Simulation summary

* GeO8Si3 in P3, #143, -1.6% uniaxial deformation along [0001]: LAK calculated smallest valence-to-conduction band gap at the same k-point 5.240 eV
* As5In8P3 in Pm, #6, 50% unlike-species pairs, Pm ordering: DFT-LDA (remark: doubtful: it includes the strain energy of another functional's geometry) E_form -0.20 eV/atom
* 21R-CSi in R3m, #160: DFT (PBE) cell length a 3.095 Å, lattice constant c 53.14 Å, crystal density 3.172 g/cm^3, mean nearest-neighbour distance 1.895 Å, shortest C–neighbor distance in the first coordination shell 1.894 Å, maximum first-shell bond length around carbon 1.903 Å [measured: a = 3.073, c = 52.78 Å (21R, 300 K); CSi (6H, P63mc): density 3210 kg/m³ (300 K)]
* CdMnSe2 in Pm, #6, (100) plane strained biaxially by +3%, remaining dimensions unchanged: DFT (PBEsol) electron effective mass m* 0.13 m0
* InAlO3 in I4/mcm: MS2 (remark: doubtful) reciprocal of the direction-averaged inverse hole effective mass 2.243 m0
* cubic HfO2: GW (G0W0@PBE) calculated smallest valence-to-conduction band gap at the same k-point 5.159 eV [measured: HfO2 (phase not stated): smallest direct gap 5.9 eV]
* AlB3N4 in Imm2, #44: HSE06@PBE calculated bandgap energy 4.17 eV
* AlF6K2Na in Fm-3m, #225, (111) in-plane biaxial strain of +1%: HSE03 calculated smallest valence-to-conduction band gap at the same k-point 9.000 eV
* Cd5MgS6 in P31m, #157: DFT (PBEsol) electron effective mass m* 0.15 m0
* HfSiV2 in Fm-3m, #225: DFT (PBEsol) (remark: doubtful) E_form -0.18 eV/atom
* C2N2Nb3Ta in Pmm2, #25, (001) in-plane biaxial strain of +0.5%: r2SCAN meta-GGA near-Fermi-level density of states (DOS, window half-width ≈ 0.2 eV) 0.535 states/eV per atom, strain-induced change in total energy 1.189 meV per atom, average in-plane stress (σ_xx + σ_yy)/2 (tensile > 0) 3.540 GPa
* Sn3Si in P3m1, -0.75% uniaxial strain along [0001]: DFT (PBE) near-Fermi-level density of states (DOS, window half-width ≈ 0.2 eV) 0.087 states/eV per atom, strain-induced change in total energy 0.499 meV per atom, axial stress under uniaxial loading (tensile positive) -0.685 GPa